Computed values

- near-interface O vacancy with 2 N substituting for 2 adjacent O in model 2 of a-SiO2 on a-InGaZnO4, z = 0.5 Å into amorphous InGaZnO4, with z = 0 at interface 1: r2SCAN (remark: one site in one model; one charge is only metastable; the glass itself may hold the carrier; the same calculation in HSE06 missed its lab check) defect level (+2/+1) above E_V of a-InGaZnO4 -0.26 eV
- V_O + 2 H near the a-Al2O3/a-InGaZnO4 interface, z = 6.4 Å into amorphous InGaZnO4, with z = 0 at interface 1: r2SCAN (remark: one site in one model; one charge is only metastable; the glass itself may hold the carrier; the passivant doesn't stay bonded at the defect; includes a wider rearrangement of the stack; its depth differs with its charge; the same calculation in HSE06 missed its lab check) defect level (+4/+2) above E_V of a-InGaZnO4 1.65 eV
- an O vacancy near the interface of amorphous HfO2 on amorphous InGaZnO4, 5.1 Å into the amorphous InGaZnO4 from interface 1, at a site bonded to 2 Ga + 1 In + 1 Zn: r2SCAN (remark: one site in one model; a metastable level in HSE06; the glass itself may hold the carrier; the same calculation in HSE06 missed its lab check) defect level (+1/0) above E_V of a-InGaZnO4 1.35 eV